First-principles data

Compound & System & Functional & Remark & C_Q (e²qQ/h) of ¹⁷O [MHz] & EFG asymmetry parameter η \\
\hline
amorphous InGaZnO$_{4}$ generated with a cooling rate of 3 K/ps & O atom (bonded to 3 In at 2.05 to 2.17 Å), defect-free quenched configuration #1 & r2SCAN & such values missed their lab check; a learned potential made the glass & 4.78 & 0.46 \\